With DFT-r2SCAN, we obtain for Y5Ge3 (P63/mcm) a lowest principal value of ρ$_{e}$-ph at 300 K from r2SCAN with any correction for spin-orbit interaction of 118.86 μΩ cm.
With r2SCAN's bands fitted to HSE06's (with spin-orbit coupling), we obtain for SiTeS (P21/c) (temperature: 600, bands: hse06, doping: 19) a band gap (+) or band overlap (−) of the band structure used, in HSE06 with SOC of 2.76 eV.
Calculations on rock-salt lead polonide with Boltzmann equation in the hybrid HSE06 yield a mode-averaged relative phonon linewidth ⟨Γ/ω⟩ (HSE06 + BTE, 300 K) of 11.50 %.
Calculations on the (001) surface of Ti2Bi (I4/mmm) with DFT-r2SCAN yield a vacuum work function of 3.67 eV.
With DFT-r2SCAN, we obtain for orthorhombic TiV$_{2}$C (Cmmm, orthorhombic) a mass density of 5.44 g cm⁻³, an E$_{hull}$ (compound itself excluded from the hull) of 90 meV atom⁻¹, an E$_{coh}$ of 5.84 eV per atom and a N(E$_{F}$) of 0.66 per eV per atom.
With DFT-r2SCAN, we obtain for orthorhombic ditantalum silicide (210) (Pnma, orthorhombic) a surface energy σ of 2.43 J/m².
Calculations on Hf3MoZn2 (Cmmm) with DFT-r2SCAN yield an elastic shear modulus of 52 GPa and an elastic modulus of 137 GPa.
With Boltzmann equation in r2SCAN+U+rVV10, we obtain for monoclinic Ca$_{3}$Mo$_{2}$O$_{7}$ (Cc, monoclinic) (remark: without scattering by spins) a lowest directional κ$_{L}$ at 300 K (r2SCAN+U, phonon BTE) of 4.40 W/m·K, a ratio of κ$_{ph}$ along the most conductive direction to that along the least conductive (300 K, Boltzmann equation, r²SCAN+U) of 1.32, an orientation-averaged phonon thermal conductivity at T = 300 K from r²SCAN+U Boltzmann transport calculations of 5.13 W/m·K and an average κ$_{lat}$ (r2SCAN+U+vdW, 300 K, grain size 20 nm) of 2.45 W/m·K.
With r2SCAN+rVV10, we obtain for cubic Ba$_{4}$GeP$_{4}$ (P$\bar{4}$3n, cubic) a lattice thermal conductivity along the a axis at 300 K from the Boltzmann transport equation with r2SCAN of 2.38 W/m·K, a κ$_{lat}$,b (300 K, BTE, r2SCAN) of 2.38 W/m·K, a κ$_{L}$,c(300 K) from DFT (r2SCAN) + phonon BTE of 2.38 W/m·K, a cutoff MFP giving half of the total lattice thermal conductivity at 300 K by the BTE with the r2SCAN meta-GGA of 111.5 nm, a r2SCAN-BTE orientationally averaged lattice thermal conductivity at 300 K in the isotopically pure limit of 2.38 W/m·K and a τ$_{4ph}$⁻¹/τ$_{tot}$⁻¹ for heat-carrying modes (r2SCAN-BTE, T = 300 K) of 5.9 %.
With DFT-r2SCAN, we obtain for tetragonal CuGaGeS$_{4}$ (I$\bar{4}$, tetragonal) a high-frequency dielectric constant ε$_{∞}$ of 6.85, a min. optical phonon freq. (Γ point) of 96 1/cm, a top of the phonon spectrum at Γ with the LO–TO correction applied of 411 1/cm and a largest eigenvalue of the static dielectric tensor of 10.2.
Calculations on ilmenite-type LiAsO3 (R-3) with DFT-r2SCAN yield a ΔE$_{f}$ of -1.72 eV per atom.
Calculations on orthorhombic YInTe$_{3}$ (Cmc2$_{1}$, orthorhombic) with HSE06+D3 yield a mean atomic volume of 32.4 Å^3/atom.
Calculations on triclinic Tl$_{2}$SiSe$_{3}$ (P$\bar{1}$, triclinic) with DFT-r2SCAN yield a magnetic moment of 0.00 μB per atom.
With r2SCAN+rVV10, we obtain for tetragonal Tl$_{2}$BeSnTe$_{4}$ (110) (I$\bar{4}$2m, tetragonal) an ionization potential (IP) of 4.57 eV.
With DFT-r2SCAN, we obtain for orthorhombic La$_{3}$Ge$_{7}$ (Cmmm, orthorhombic) an a* − b* of 0.8.
With DFT-HSE06, we obtain for Ba3Sn2 (P43212) a calculated minimum direct band gap of 0.92 eV.